DFT results

We ran MACE-MPA-0 (machine-learned potential) on hexagonal Mn1 Ni6 Zn1 in P-6m2, hexagonal (uniaxial strain ε = -1.2% along [1-100]) and found that its energy relative to the unstrained structure is 0.931 meV/atom and its uniaxial tensile stress (negative in compression) is -2.176 GPa.

We ran MACE-MPA-0 (machine-learned potential) on half-Heusler ErNiSb in F-43m, cubic ((110)-plane biaxial strain: +1%) and found that its energy relative to the unstrained structure is 2.537 meV/atom and its avg. in-plane stress (+ = tension) is 1.892 GPa.

We ran r2SCAN on Y2NbVO8 in I-4m2 (+1% biaxial strain in the (110) plane, other dimensions held) and found that its energy relative to the unstrained structure is 2.373 meV/atom and its avg. in-plane stress (+ = tension) is 3.076 GPa.

We ran PBEsol on rhombohedral Cd4 Mg1 S3 Te2 in R3m, rhombohedral (uniaxial strain ε = +1.5% along [0001]) and found that its energy relative to the unstrained structure is 1.092 meV/atom and its uniaxial tensile stress (negative in compression) is 0.918 GPa.

We ran rigid-ion Morse (force field) on ilmenite NiTiO3 (uniaxial strain ε = +2% along [0001]) and found that its energy relative to the unstrained structure is 3.243 meV/atom and its uniaxial tensile stress (negative in compression) is 4.978 GPa.

When tetragonal Fe5 Ni1 Pt4 in P4/mmm, tetragonal (uniaxial strain ε = -1.5% along [001]) is calculated with PBEsol (remark: doubtful), the energy relative to the unstrained structure is 2.169 meV/atom.

We ran MACE-MPA-0 (machine-learned potential) on rhombohedral In4 Ti7 in R-3m, rhombohedral (uniaxial strain ε = +0.5% along [0001]) and found that its energy relative to the unstrained structure is 0.234 meV/atom and its uniaxial tensile stress (negative in compression) is 0.774 GPa.

When In3Ga4AlP8 in Pm (+4.5% shear strain between [100] and [010]) is calculated with GFN1-xTB (tight binding), the energy relative to the unstrained structure is 3.504 meV/atom and the shear stress is 1.070 GPa.

We ran r2SCAN on monoclinic Rb2 S4 Sn2 Sr1 in C2/m, monoclinic ((001)-plane biaxial strain: -1%) and found that its energy relative to the unstrained structure is 1.147 meV/atom and its avg. in-plane stress (+ = tension) is -0.571 GPa.

When tetragonal Ge3 Mo5 in I4/mcm, tetragonal (uniaxial strain ε = +0.75% along [001]) is calculated with PET-OMAD-S (machine-learned potential), the energy relative to the unstrained structure is 0.769 meV/atom and the uniaxial tensile stress (negative in compression) is 2.215 GPa.

We ran r2SCAN on tetragonal Ag1 Au8 in I4/mmm, tetragonal (uniaxial strain ε = +0.5% along [110]) (remark: doubtful: the k-mesh, or the interpolation on it, may be too coarse) and found that its energy relative to the unstrained structure is 0.191 meV/atom and its uniaxial tensile stress (negative in compression) is 0.685 GPa.

When tetragonal Cu4 Ti3 in I4/mmm, tetragonal (uniaxial strain ε = +0.75% along [110]) is calculated with EAM (force field), the energy relative to the unstrained structure is 0.218 meV/atom and the uniaxial tensile stress (negative in compression) is 0.744 GPa.

When alpha-Mg2V2O7 in P2_1/c, monoclinic (uniaxial strain ε = -3% along [010]) is calculated with PET-OMAD-S (machine-learned potential), the energy relative to the unstrained structure is 4.501 meV/atom and the uniaxial tensile stress (negative in compression) is -4.124 GPa.

We ran r2SCAN on Li2MgSiS4 in I-4 (+1% biaxial strain in the (001) plane) and found that its energy relative to the unstrained structure is 0.455 meV/atom and its avg. in-plane stress (+ = tension) is 0.421 GPa.

We ran PBEsol on Ba2SeH2 in I4/mmm (-1.6% uniaxial strain along [100]) and found that its energy relative to the unstrained structure is 1.424 meV/atom and its uniaxial tensile stress (negative in compression) is -1.157 GPa.

We ran PBEsol on monoclinic Ga1 N8 Sc1 Y6 in P2/m, monoclinic ((001)-plane biaxial strain: -1.5%) and found that its energy relative to the unstrained structure is 7.595 meV/atom and its avg. in-plane stress (+ = tension) is -6.098 GPa.

When rhombohedral Ga5 In2 P1 Sb6 in R3m, rhombohedral (+3.6% strain along [0001], no Poisson relaxation) is calculated with r2SCAN, the energy relative to the unstrained structure is 12.12 meV/atom and the uniaxial tensile stress (negative in compression) is 3.645 GPa.

When Bi2Se2Te in R3m (+3% biaxial strain in the (0001) plane) is calculated with CHGNet 0.3.0+D3(BJ) (machine-learned potential) (remark: doubtful: it relaxed to a cell whose proportions differ from the given one's by over 8%), the energy relative to the unstrained structure is 2.375 meV/atom and the avg. in-plane stress (+ = tension) is 0.393 GPa.

When Ni3Cu2Zn3 in Immm (+3% biaxial strain in the (001) plane, other dimensions held) is calculated with PET-OMat-S (machine-learned potential), the energy relative to the unstrained structure is 21.61 meV/atom and the avg. in-plane stress (+ = tension) is 8.822 GPa.

When tetragonal Ag1 Al2 S4 in P-42m, tetragonal ((001)-plane biaxial strain: +1.5%, cell clamped out of plane) is calculated with PET-OMat-S (machine-learned potential), the energy relative to the unstrained structure is 3.028 meV/atom and the avg. in-plane stress (+ = tension) is 1.414 GPa.

When tetragonal In1 Ru4 Zr5 in P4/mmm, tetragonal (uniaxial strain ε = +1.2% along [100]) is calculated with PET-OMAD-S (machine-learned potential), the energy relative to the unstrained structure is 1.634 meV/atom and the uniaxial tensile stress (negative in compression) is 2.362 GPa.

When Ti4NiGaN2 in P-6m2 (-0.5% uniaxial strain along [1-100]) is calculated with PET-OMat-S (machine-learned potential), the energy relative to the unstrained structure is 0.251 meV/atom and the uniaxial tensile stress (negative in compression) is -1.225 GPa.

When rhombohedral Al5 As3 Ga2 P4 in R3m, rhombohedral ((10-10)-plane biaxial strain: +1%) is calculated with PET-OMAD-S (machine-learned potential), the energy relative to the unstrained structure is 1.842 meV/atom and the avg. in-plane stress (+ = tension) is 1.400 GPa.

We ran PET-OMAD-S (machine-learned potential) on h-ZrRuP ((11-20)-plane biaxial strain: +1%, cell clamped out of plane) and found that its energy relative to the unstrained structure is 4.175 meV/atom and its avg. in-plane stress (+ = tension) is 4.421 GPa.